Within r²SCAN, NdRhIn2 [#63] (remark: 4f moments left out) is found to have a net spin moment of 0.00 μ_B/atom. Within PBEsol, MgRhSn [Pnma] is found to have a net spin moment of 0.00 μ_B/atom. KCdP [#129] was studied in r²SCAN, where its net spin moment equals 0.00 μ_B/atom. Within r2SCAN+rVV10, Na6MgCl8 [#225] is found to have a net spin moment of 0.00 μ_B/atom. ThGa2 [#141] was studied in r2SCAN+rVV10, where its net spin moment equals 0.00 μ_B/atom. LiAlTe2 [#122] was studied in r²SCAN, where its net spin moment equals 0.00 μ_B/atom. Within r²SCAN, Sr2MgBr6 [P21/c] is found to have a net spin moment of 0.00 μ_B/atom. Within r²SCAN, wurtzite-stannite Cu2HgGeS4 [Pmn21] is found to have a net spin moment of 0.00 μ_B/atom. Within r²SCAN, Ca(NH2)2 [#122] is found to have a net spin moment of 0.00 μ_B/atom. Pd2Pt3Ga [#193] was studied in PBEsol, where its net spin moment equals 0.00 μ_B/atom. Within r2SCAN+U, NaVTeO6 [#113] is found to have a net spin moment of 0.00 μ_B/atom. Within r²SCAN, CaDy2ThS6 [#11] (remark: 4f moments left out) is found to have a net spin moment of 0.00 μ_B/atom. Within r2SCAN+rVV10, BiVO4 [Pbcn] is found to have a net spin moment of 0.00 μ_B/atom. Within r²SCAN, EuAlSiH [#156] (remark: the magnetic order is undecided) is found to have a net spin moment of 1.75 μ_B/atom. Th2NiC2 [I4/mmm] was studied in r²SCAN, where its net spin moment equals 0.00 μ_B/atom. gamma-Ni31Si12 was studied in r²SCAN, where its net spin moment equals 0.00 μ_B/atom. Within r²SCAN, LaScO3 [R3c] is found to have a net spin moment of 0.00 μ_B/atom. NiCu2Al4 [R-3m] was studied in r²SCAN, where its net spin moment equals 0.00 μ_B/atom. BaRu2Ge2 [#70] was studied in PBE, where its net spin moment equals 0.00 μ_B/atom. Within r²SCAN, Ni2Ga2Si [#156] is found to have a net spin moment of 0.00 μ_B/atom. LiSn2N3 [#36] was studied in r²SCAN, where its net spin moment equals 0.00 μ_B/atom. Within r2SCAN+D4, wurtzite ZnTe is found to have a net spin moment of 0.00 μ_B/atom. Within r2SCAN+rVV10, Ca2MgSb2 [#62] is found to have a net spin moment of 0.00 μ_B/atom. Within r2SCAN+rVV10, CuZrTe2 [#164] is found to have a net spin moment of 0.00 μ_B/atom.